Simulation summary

Compound & Case & Functional & Remark & Result \\
\hline
Si(110):H (1 H per top Si) & etch step (*Si)(*SiH)2SiH + HF(g) + HF(g) → (*Si)(*SiH)2SiF + HF(g) + H2(g) (HF replacing H, with a second HF as the proton's relay), computational cell spanning 1.25 nm² in the surface plane & transition-state theory on HSE06-D3(BJ)//r2SCAN+rVV10 with a CCSD(T) cluster correction & r2SCAN+rVV10 missed its lab check on barriers & log10 of the rate constant in s⁻¹ for reaction from the adsorbed state at 25 °C -16.0; log10 of the rate constant in s⁻¹ for reaction from the adsorbed state at 250 °C -4.4; log10 of the rate constant in s⁻¹ for reaction from the adsorbed state at 600 °C 1.7 \\
otherwise H-covered Si(001) with a (2×1) reconstruction & reaction Ge2H6(g) → GeH3* + GeH3* (dissociative adsorption) at neighbouring atoms of two dimers in one row (bare Ge and bare Ge), cell cross-section 2.36 nm² parallel to the surface & transition-state theory on r2SCAN+rVV10 & this method missed its lab check on barriers & log10 of the rate constant in s⁻¹ from the adsorbed state at 800 °C 9.6; log10 of the rate constant in s⁻¹ from the adsorbed state at 1000 °C 10.0 \\
α-cristobalite SiO₂(101) with single silanols (one OH per surface Si) at 4.9 per nm² & reaction O-Hf(MeCp)2(OMe)* + O3 → O-Hf(MeCp)(OMe)(MeCpO3)* (oxidant's insertion; following O-H* + Hf(MeCp)2Me(OMe) → O-Hf(MeCp)2(OMe)* + CH4; the grafted Hf is bonded to one O of the surface), cell cross-section 1.63 nm² parallel to the surface & transition-state theory on HSE06-D3(BJ)//r2SCAN+rVV10 & not checked against measurements; one determinant describes ozone poorly & log10(k/s⁻¹) from an intermediate at 300 °C 11.9; log10(k/s⁻¹) from an intermediate at 400 °C 12.0 \\